Task: estimate the optB88-vdW//rev-vdW-DF2 result for CH₃CH(CH₂)OH on the (110) surface of molybdenum (remark: the same calculation in rev-vdW-DF2 missed its lab check).
Answer: energy of formation from CH₄(g), H₂O(g) and H₂(g) 1.27 eV

Q: What does DFT (r2SCAN) give for a Ga atom (bonded to 5 O; 2.75 Å from the defect) at an O vacancy holding two H (charge +2; as one H on metal and a hydroxyl; the missing O was bonded to 1 In and 2 Ga; nearest metals Ga at 1.6 Å, In at 2.1 Å, Ga at 2.7 Å, Ga at 3.0 Å and In at 3.2 Å) in amorphous In-Ga mixed oxide with a molar In-to-Ga ratio of 1:1 (remark: such values missed their lab check; a learned potential made the glass)?
A: The ⁷¹Ga quadrupole coupling C_Q (eQV_zz/h) is 20.7 MHz and the electric field gradient asymmetry parameter is 0.73.

Task: estimate the rev-vdW-DF2 result for the reaction Ti(C2H4)CpCl2* → TiCpCl2* + C2H4* on Al-terminated Al3Ti(110) (remark: this method puts whole depositions too far uphill).
Answer: reaction energy for separately adsorbed reactants and products -0.57 eV

Task: estimate the DFT (PBEsol) result for the band of the antisymmetric Si-H stretch of SiH3 bonded to Si (2 modes per cell) at the reacting site before the step Si2H5* → SiH* + SiH4(g) (at two bonded surface atoms (Si-Si2H5 and Si-H)) on otherwise hydrogen-covered silicon (110) face (1.3 nm² cell) (remark: not checked against measurements; rough, from few k-points).
Answer: IIR per cell (in-plane, x + y) 160 km/mol

Q: What does r²SCAN+rVV10 on rev-vdW-DF2 geometries give for an ordered monolayer of the phosphonic acid C18H39O3P (R-PO(OH)2 → RPO3* + H2, R = octadecyl) on unfunctionalized TiN(100) (remark: not checked against measurements; a small difference, which magnifies errors; at one density or more, includes a rearrangement of the surface)?
A: The ΔE per added molecule (3.74 → 4.48 molecules/nm², ΔE < 0 favorable) is -3.8 eV.

Task: estimate the r²SCAN on r²SCAN+rVV10 geometries result for a free-standing (101) slab of polar orthorhombic (Pca21) ZrO₂ with 12 cation layers (polar axis c, bare, faces named by its polarization as cut) (remark: not checked against measurements).
Answer: energy of the parent bulk crystal relative to the bulk monoclinic (P21/c) phase 50.0 meV per cation

Q: What does rev-vdW-DF2//r²SCAN+rVV10 give for the reaction HfCl4 → HfCl3* + Cl* at a full inhibitor layer of butanoic acid (bound by nPrCOOH → C4H7O2* + ½ H2; 6.3 per nm²) on bare Ru(0001) surface (1.57 nm² cell) (remark: not checked against measurements; from a constrained structure, not a true saddle; the inhibitors move aside, over an unknown barrier)?
A: The TS energy relative to separated reactants is 2.77 eV, the activation barrier from the adsorbed state is 3.07 eV and the shift of the transition-state energy by the inhibitor, inhibited less uninhibited surface, each at its best site is 5.09 eV.

Q: What does DFT (r2SCAN) give for a Zn atom (bonded to 4 O; 3.76 Å from the defect) at interstitial H (charge -1; as H on metal; nearest metals In at 1.9 Å, In at 2.0 Å, In at 3.6 Å, In at 3.7 Å and In at 3.7 Å) in amorphous InGaZnO4 of low density (5.53 g/cm³) (remark: not checked against measurements; a learned potential made the glass; usually not the lowest form at this charge; without the cell's charged background, about 0.2 eV higher per unit of positive charge; with the core hole its sign may differ)?
A: The initial-state contribution to the Zn 1s binding energy shift from the average over Zn atoms in the defect-free film is 0.30 eV and the initial-state contribution to the Zn 1s binding energy shift, referenced to the same atom with no defect present is 0.03 eV.

Q: What does r²SCAN molecular dynamics give for the Al primary knock-on atom (PKA) in Al₂O₃ (corundum structure, bonded to 6 O, 190-atom cell at 0 K, kicked about 3° off [11-20], 29° from pointing at a bonded neighbour, on a line that passes 0.2 Å from the Al atom 4.8 Å ahead)?
A: The peak kinetic energy of the most energetic secondary recoil for a primary recoil of 39.1 eV is 9.3 eV and the peak kinetic energy of the most energetic secondary recoil for a primary recoil of 42.8 eV is 9.9 eV.

Q: What does DD-RSH-CAM give for interstitial Al in α-Ga2O3 (R-3c)?
A: The shortest Al–O separation, defect charge +3 is 1.88 angstrom.

Task: estimate the collision-limit rate theory on PBE0-D3(BJ)//ωB97X-D3(BJ) result for the gas-phase ligand-exchange reaction NbI₅ + AlCl₃ → NbClI₄ + AlCl₂I (remark: not checked against measurements; no saddle was found, and the real rate may be far lower).
Answer: upper limit to log₁₀ k at 100 °C (high-pressure limit, k in cm³ molecule⁻¹ s⁻¹) -9.8, upper limit to log₁₀ k at 200 °C (high-pressure limit, k in cm³ molecule⁻¹ s⁻¹) -9.8, upper limit to log₁₀ k at 300 °C (high-pressure limit, k in cm³ molecule⁻¹ s⁻¹) -9.7 and upper limit to log₁₀ k at 400 °C (high-pressure limit, k in cm³ molecule⁻¹ s⁻¹) -9.6

Q: What does r²SCAN with spin–orbit coupling + Boltzmann transport with a constant mean free path give for AlTa₂C MAX phase (P6₃/mmc) (r2SCAN structure) (remark: not checked against measurements)?
A: The transverse orbital magnetoresistance Δρ/ρ at Bλ = 100 T nm (averaged over three axes) is 1.1 %, the transverse orbital magnetoresistance Δρ/ρ at Bλ = 1000 T nm (averaged over three axes) is 50 %, the three-axis-averaged longitudinal orbital magnetoresistance at Bλ = 100 T·nm is 0.49 % and the three-axis-averaged longitudinal orbital magnetoresistance at Bλ = 1000 T·nm is 12 %.